With r2SCAN, we obtain for the 193Ir Mössbauer spectrum of AgIrS2 (R-3m) an isomer shift against Ir metal (Ir) of -0.48 mm/s.

With r2SCAN, we obtain for the 99Ru Mössbauer spectrum of hexagonal RuCo3Y2 (P63/mmc, no. 194) an isomer shift against Ru metal (Ru) of 0.06 mm/s, a quadrupole coupling (Ru) of -0.52 mm/s, a field gradient Vzz (Ru) of -6.77 ×10²¹ V/m² and a field gradient's asymmetry (Ru) of 0.00.

Calculations on triclinic C18H20Cl6N2O2Pt (P-1, no. 2) with r²SCAN+rVV10 yield a hole mass (at 8° from b) of 6.4 m_e, a hole mass (at 19° from the normal to the bc plane) of 9.8 m_e and a hole mass (at 14° from [1−11]) of 22 m_e.

Calculations on tetragonal Sn4InAg3Ba2 (P-4m2, no. 115) with r2SCAN yield a mean Bader basin volume (Ba) of 28.3 Å³, a mean Bader basin volume (Ag) of 24.8 Å³, a mean Bader basin volume (In) of 25.9 Å³ and a mean Bader basin volume (Sn) of 29.6 Å³.

Calculations on monoclinic Nd2K3SbTe6 (C2/m, no. 12) with r²SCAN+rVV10 yield a volume of 36.4 Å³ per atom.

Calculations on tetragonal TiYGe (P4/nmm, no. 129) with r2SCAN yield an energy of formation of -0.81 eV per atom.

Calculations on SrCoGa6 (P4/mmm) with r2SCAN yield an electrons per atom (filled shells, Co 3d) of 8.0, a band centre from the Fermi level (filled shells, Co 3d) of -1.22 eV, an electrons per atom (filled shells, Ga 4s) of 1.1, a band centre from the Fermi level (filled shells, Ga 4s) of -6.55 eV, an electrons per atom (filled shells, Ga 4p) of 2.2 and a band centre from the Fermi level (filled shells, Ga 4p) of -3.44 eV.

With r²SCAN+rVV10, we obtain for triclinic C4H20N18O2 (P-1, no. 2) an electron mass (at 13° from a) of 2.2 m_e and an electron mass (at 13° from the normal to the ac plane) of 4.9 m_e.